Crystal	System	Functional	Remark	top of the occupied states relative to that of the polar orthorhombic Pca2_1 film, anion-aligned [eV]	Anion-aligned conduction band edge, with the polar Pca21 film's conduction band edge as zero [eV]
monoclinic (P21/c) HfO2 with Al on 6.25% of the cation sites and compensating vacancies on 1.56% of the O sites	clamped to the polar phase's (001) plane at +1% biaxial strain, in its own lowest orientation, one quasi-random Hf30Al2O63 cell	HSE06 on r²SCAN+rVV10 geometries	not checked against measurements	0.15	0.47
Al-doped tetragonal (P42/nmc) Hf0.5Zr0.5O2 with Al on 6.25% of cation sites and compensating vacancies on 1.56% of O sites	clamped to the polar phase's (111) plane at -2% biaxial strain, in its own lowest orientation, one quasi-random Hf15Zr15Al2O63 cell	HSE06 on r²SCAN+rVV10 geometries	not checked against measurements; the polar phase is strongly distorted; the tetragonal cell is distorted, and is tetragonal only on average	-0.11	0.26
orthorhombic HfO2 (space group Pbca, antipolar)	clamped to the polar phase's (111) plane at +2% biaxial strain, in its own lowest orientation	HSE06 on r²SCAN+rVV10 geometries	not checked against measurements	-0.07	-0.26
antipolar Pbca phase of ZrO2 with 6.25% Ce substitution on the cation sublattice	clamped to the polar phase's (001) plane at -1% biaxial strain, in its own lowest orientation, one quasi-random Zr30Ce2O64 cell	HSE06 on r²SCAN+rVV10 geometries	not checked against measurements	-0.12	0.00
polar orthorhombic (Pca21) Hf0.5Zr0.5O2 with Ca on 3.12% of the cation sites and compensating vacancies on 1.56% of the O sites	clamped to the polar phase's (001) plane at +3% biaxial strain, in its own lowest orientation, one quasi-random Zr16Hf15CaO63 cell	HSE06 on r²SCAN+rVV10 geometries	not checked against measurements	-0.06	0.09
monoclinic (P21/c) HfO2 with Sr on 3.12% of the cation sites and compensating vacancies on 1.56% of the O sites	clamped to the polar phase's (111) plane at +1% biaxial strain, in its own lowest orientation, one quasi-random Hf31SrO63 cell	HSE06 on r²SCAN+rVV10 geometries	not checked against measurements	-0.04	-0.05
tetragonal (P42/nmc) ZrO2 with Y on 6.25% of the cation sites and compensating vacancies on 1.56% of the O sites	clamped to the polar phase's (111) plane at +2% biaxial strain, in its own lowest orientation, one quasi-random Zr30Y2O63 cell	HSE06 on r²SCAN+rVV10 geometries	not checked against measurements; the tetragonal cell is distorted, and is tetragonal only on average	-0.07	0.63
Mg-substituted Pbca ZrO2 (antipolar orthorhombic), Mg/(all cations) = 3.12%, compensating O vacancy site fraction = 1.56%	clamped to the polar phase's (111) plane at -3% biaxial strain, in its own lowest orientation, one quasi-random Zr31MgO63 cell	HSE06 on r²SCAN+rVV10 geometries	not checked against measurements	-0.08	0.03
antipolar orthorhombic (Pbca) Hf0.5Zr0.5O2 with Ce on 6.25% of the cation sites	clamped to the polar phase's (001) plane at +2% biaxial strain, in its own lowest orientation, one quasi-random Hf15Zr15Ce2O64 cell	HSE06 on r²SCAN+rVV10 geometries	not checked against measurements	-0.11	0.07
Mg-doped monoclinic HfO2 (P21/c) with Mg on 3.12% of cation sites and charge-compensating vacancies on 1.56% of O sites	clamped to the polar phase's (001) plane at -1% biaxial strain, in its own lowest orientation, one quasi-random Hf31MgO63 cell	HSE06 on r²SCAN+rVV10 geometries	not checked against measurements	-0.07	0.19
polar orthorhombic (Pca21) Hf0.5Zr0.5O2 with Sc on 6.25% of the cation sites and compensating vacancies on 1.56% of the O sites	clamped to the polar phase's (111) plane at +2% biaxial strain, in its own lowest orientation, one quasi-random Hf15Zr15Sc2O63 cell	HSE06 on r²SCAN+rVV10 geometries	not checked against measurements	0.00	0.00
Ti-doped monoclinic ZrO2 (P21/c) with 6.25% of cation sites substituted	clamped to the polar phase's (001) plane at 0% biaxial strain, in its own lowest orientation, one quasi-random Zr30Ti2O64 cell	HSE06 on r²SCAN+rVV10 geometries	not checked against measurements	-0.08	-0.02